harmonic transition-state theory on r²SCAN+rVV10//rev-vdW-DF2 run on cyclo[C(CH2)CHCHCHCH]_ad + O_ad → cyclo[C(CH)CHCHCHCH]_ad + OH_ad on the (0001) surface of Ru (remark: the same calculation in rev-vdW-DF2 missed its lab check on barriers) finished: log10 of the forward rate coefficient in s⁻¹ per surface site at 200 °C, for unit coverages of the reactants = -4.6, log10 of the forward rate coefficient in s⁻¹ per surface site at 300 °C, for unit coverages of the reactants = -1.5, log10 of the forward rate coefficient in s⁻¹ per surface site at 400 °C, for unit coverages of the reactants = 0.7, log10 of the reverse rate constant in s⁻¹ at 300 °C, per site at unit coverages = 5.4
harmonic transition-state theory on RPBE//rev-vdW-DF2 run on dissociation of adsorbed BN into adsorbed B and N on Mo(321) finished: 200 °C forward rate constant, log10(k/s⁻¹) = -2.7, 300 °C forward rate constant, log10(k/s⁻¹) = 0.1, 400 °C forward rate constant, log10(k/s⁻¹) = 2.1, log10 of the reverse rate constant in s⁻¹ at 300 °C, per site at unit coverages = 4.7